formula & space group & functional & bulk modulus [GPa] \\
\hline
Ca2AgAu5Ga4 & Immm & PBEsol & 95 \\